Within harmonic transition-state theory on r²SCAN+rVV10//rev-vdW-DF2, the reaction Ir(CH<sub>2</sub>CHCH<sub>2</sub>)(CO)<sub>3</sub>* + H* → Ir(CO)<sub>3</sub>* + CH<sub>3</sub>CHCH<sub>2</sub>* on the Ir(211) surface (remark: the same calculation in rev-vdW-DF2 missed its lab check on barriers; a lower minimum lies just before the saddle; only an estimate, as no saddle converged) is found to have a log10 of the forward rate constant in s⁻¹ at 200 °C, per site at unit coverages of 6.5, a log10 of the forward rate constant in s⁻¹ at 300 °C, per site at unit coverages of 7.9 and a log10 of the forward rate constant in s⁻¹ at 400 °C, per site at unit coverages of 8.9.

the surface reaction SiC(a) → C(a) + Si(a) on the Ru(10-15) facet was studied in harmonic transition-state theory on RPBE//rev-vdW-DF2, where its decadic logarithm of the forward rate coefficient in s⁻¹ at 200 °C equals 11.0, its decadic logarithm of the forward rate coefficient in s⁻¹ at 300 °C equals 11.3, its decadic logarithm of the forward rate coefficient in s⁻¹ at 400 °C equals 11.5 and its 300 °C reverse rate constant per site at unit coverages, log10(k/s⁻¹) equals 2.7.

Within harmonic transition-state theory on r²SCAN+rVV10//rev-vdW-DF2, cyclo[C(CHCH)CHCHCHCH](ads) + O(ads) → cyclo[C(CHC)CHCHCHCH](ads) + OH(ads) on Mo(110) (remark: the same calculation in rev-vdW-DF2 missed its lab check on barriers) is found to have a log10 of the forward rate constant in s⁻¹ at 200 °C, per site at unit coverages of -1.0, a log10 of the forward rate constant in s⁻¹ at 300 °C, per site at unit coverages of 1.4, a log10 of the forward rate constant in s⁻¹ at 400 °C, per site at unit coverages of 3.2 and a 300 °C reverse rate constant per site at unit coverages, log10(k/s⁻¹) of 9.0.

the reaction Mo(N(CH3)2)4* → Mo(N(CH3)2)3* + N(CH3)2* on Mo/N-terminated β-Mo2N(001) was studied in harmonic transition-state theory on optB88-vdW//rev-vdW-DF2 (remark: the same calculation in rev-vdW-DF2 missed its lab check on barriers), where its decadic logarithm of the forward rate coefficient in s⁻¹ at 200 °C equals 11.7, its decadic logarithm of the forward rate coefficient in s⁻¹ at 300 °C equals 11.9, its decadic logarithm of the forward rate coefficient in s⁻¹ at 400 °C equals 12.1, its 300 °C reverse rate constant per site at unit coverages, log10(k/s⁻¹) equals -2.1 and its common logarithm of the reaction probability per molecule striking the surface from the gas at 300 °C equals 0.0.